Calculated properties

We ran rev-vdW-DF2 on NH2 adsorbed on Ir(111) precovered with 1.2 (Cp) per nm² (1.61 nm² cell) and found that its net Bader charge of the adsorbate is -0.23 e, its Δφ on adsorption is -0.26 eV and its highest adsorbate normal-mode frequency (harmonic approximation) is 3426 cm^-1.

When Sb on Sn's site next to a vacancy of Sn in rutile SnO2 [P42/mnm] (charge -2, spin 1/2, about C1 symmetry, nucleus: Sn with 6 O at 1.94 to 2.10 Å, 4.73 Å from the atom with the most spin) is calculated with DD-PBE0 on HSE06 geometries (remark: not fully relaxed), the Voronoi spin population of the atom is 0.000 electrons.

When the band of the O-H stretch of hydrogen-bonded OH bonded to two Al (mixed with the O-H stretch of weakly hydrogen-bonded OH bonded to two Al; one mode per cell) at the reacting site after the step O-H* + SiH2Cl2 → O-SiH2Cl* + HCl on OH-terminated α-Al2O3(0001) with 15.3 bridging OH nm⁻² (in-plane cell area of 1.4 nm²) is calculated with r2SCAN+rVV10 (remark: not checked against measurements; the product may have lower forms), the infrared intensity I_⊥ (per cell, field perpendicular to the surface plane) is 0.2 km/mol.

When AlSb (F-43m) with Cd on 6.25% of the Al sites (1.1×10²¹ cm⁻³) (periodic array of neutral dopants, at the undoped r2SCAN+rVV10 lattice, no spin-orbit coupling) is calculated with TASK on r2SCAN geometries (remark: not checked against measurements), the number of mobile holes per impurity atom is 1.

When one impact of a neutral 50 eV Ar atom on F-bearing amorphous SiO2, rearranged (normal impact, in-plane distance from the aim point 0.56 Å for F (depth 1.4 Å) and 0.92 Å for Si (depth 2.3 Å), sample at 0 K, depths referenced to the topmost host atom, negative outward) is calculated with r2SCAN molecular dynamics (remark: one trajectory, not a mean; a learned potential made the glass), the projectile nearest-neighbour distance after 0.8 fs is 3.25 Å, the projectile nearest-neighbour distance after 5 fs is 2.61 Å, the projectile nearest-neighbour distance after 9.2 fs is 1.99 Å, the projectile nearest-neighbour distance after 13.7 fs is 1.49 Å, the projectile nearest-neighbour distance after 15.7 fs is 1.41 Å and the projectile nearest-neighbour distance after 19.9 fs is 1.67 Å.

When a dangling bond of Si3≡Si• type near the Si(001)/HfSiO4 interface (0.5 Å into the Si from interface 2, the lower (001) face of Si against HfSiO4, total charge 0, reaction: Si• + H2O → Si-OH + H) is calculated with LC-ωPBE + transition-state theory with a kT/h prefactor (remark: one path at one site in one model; the released atom ends up bonded, not free; an end point may not be fully relaxed; more than one step, with one saddle converged; not checked against measurements), the log10(k_reverse [s⁻¹]) at 125 °C, incl. ZPE is -0.8 and the log10(k_reverse [s⁻¹]) at 400 °C, incl. ZPE is 5.0.

When hexagonal 2H-WS2 (P63/mmc) with S sites 2.08% occupied by C (7.7×10²⁰ dopants/cm³) (periodically doped bulk layered solid, neutral dopants, cell held at the pristine r2SCAN+rVV10 size and shape, no spin-orbit interaction) is calculated with HSE06 on r2SCAN+rVV10 geometries (remark: not checked against measurements; the valence band edge is ill-defined), the calculated average in-gap impurity band energy relative to the VBM is 0.73 eV, the calculated offset from the valence band maximum to the bottom of the in-gap dopant band is 0.71 eV, the calculated in-gap impurity band maximum above the valence band edge is 0.81 eV, the filling fraction of the dopant-induced band in the gap is 0.0 %, the percentage carbon character of the dopant-induced band in the gap is 22 % and the weight of the in-gap impurity band on the neighbors of C is 11 %.

We ran HSE06 on the C–Ge complex (C_Si–Ge_Si) in β-Si3N4 [P6_3/m, No. 176] (overall spin moment 0 μB when the defect charge is 0, 1 μB when it is -1, metastable arrangement when it is 0) (remark: such energies were too low in their lab check) and found that its Franck-Condon photoionization energy for electron release from charge -1 is 3.19 eV and its vertical luminescence energy for valence-band hole capture, initial defect charge -1 is 2.58 eV.

We ran TASK on an O vacancy near the interface of SiO2 on the polar faces of 4H-SiC (model 3) (1.1 Å into the amorphous SiO2 from interface 1, the Si face, (0001), of 4H-SiC against SiO2, at a site bonded to 2 Si) (remark: one site in one model; shallow levels aren't counted) and found that its thermodynamically stable charge state with E_F at the 4H-SiC valence band maximum is 2 e and its equilibrium charge state at E_F = E_C in 4H-SiC is 0.00 e.

When OH⁻ attack in water that cleaves the Ge–O bond of Ge(OH)3-OSiH3 (a molecular model of SiGe oxide) (1 extra explicit H2O, 1 M etchant, associative mechanism) is calculated with LC-ωPBE-D3(BJ)/SMD//B3LYP-D4 (remark: this method missed its lab check; with so few waters the barrier may be far off), the free energy of activation ΔG_act (25 °C, max. rise from reactants or any prior minimum) is 32.5 kJ mol⁻¹ and the per-bond log10 TST rate (rate in s⁻¹) for 1 M etchant at T = 25 °C is 7.1.

We ran harmonic transition-state theory on rev-vdW-DF2 on the surface reaction NH3_ads → NH2_ads + H_ads on Ru(0001) with 3.9 × 10¹⁴ cm⁻² of preadsorbed C2H5 (in-plane cell area 1.02 nm²) (remark: this method missed its lab check on clean surfaces' barriers) and found that its log10(k_1/s⁻¹), forward step, T = 200 °C is 1.6, its log10(k_1/s⁻¹), forward step, T = 300 °C is 3.6, its log10(k_1/s⁻¹), forward step, T = 400 °C is 5.0, its log10 of the site-normalized backward rate constant in s⁻¹ at unit coverages, 300 °C is 0.8 and its log10 of the reactive sticking coefficient at 300 °C, neglecting site blocking by the layer is -6.3.

We ran HSE06 on r2SCAN geometries on an extra Ir atom in amorphous Al2SiO5 (mean over cells' lowest sites) (remark: not checked against measurements; a learned potential made the glass) and found that its (3+/2+) charge transition level above the VBM is 1.56 eV, its (2+/1+) charge transition level above the VBM is 1.97 eV, its (1+/0) charge transition level above the VBM is 3.12 eV and its (0/1-) charge transition level above the VBM is 3.80 eV.

We ran LAK on r2SCAN geometries on an O atom (bonded to 4 Ga; to 3 Ga without the defect; 3.19 Å from the defect) at an O vacancy holding one H (charge -1; as H on metal; the missing O was bonded to 2 Ga; nearest metals Ga at 1.4 Å, Ga at 1.7 Å, Ga at 2.6 Å, In at 2.9 Å and In at 3.5 Å) in In-Ga-O in the amorphous phase (In:Ga at. ratio 1:2) (remark: such values missed their lab check; a learned potential made the glass; metals trap two of the electrons, and in HSE06 such forms are almost never as stable as charge +1) and found that its C_Q(¹⁷O) is -3.70 MHz.

When O-deficient site (V_O) with added F close to the a-Al2O3/a-SiO2 interface (5.2 Å from interface 1 on the amorphous Al2O3 side) is calculated with HISS (remark: one site in one model; one charge is only metastable; the glass itself may hold the carrier; includes a wider rearrangement of the stack; the same calculation in HSE06 missed its lab check), the E(+1/0) − E_V, with E_V of amorphous Al2O3 is 6.60 eV.

We ran r2SCAN-D4//ωB97X-D3(BJ) on the BBr(CH3)2···Al(CH3)2Br product complex formed by gas-phase ligand exchange between BBr2CH3 and Al(CH3)3 (spin singlet) (remark: not checked against measurements) and found that its enthalpy change from the free reactants at 298 K is -164.8 kJ mol⁻¹.

We ran LAK on r2SCAN geometries on an O atom (bonded to 1 In, 2 Ga and 1 Zn; 2.41 Å from the defect) at an O vacancy holding two H (charge 0; as two H on metals; the missing O was bonded to 2 In, 1 Ga and 1 Zn; nearest metals Zn at 2.1 Å, In at 2.2 Å, Ga at 2.3 Å, In at 2.4 Å and In at 3.3 Å) in amorphous In-Ga-Zn oxide (In:Ga:Zn = 1:2:1) (remark: such values missed their lab check; a learned potential made the glass; the sign means little, as η is near 1) and found that its C_Q(¹⁷O) is -2.86 MHz.